Simulation summary

| compound | symmetry | functional | calculated band gap [eV] |
|---|---|---|---|
| C₈H₁₆Cl₂S₂Se | C2/c, #15 | HSE06 | 3.3 |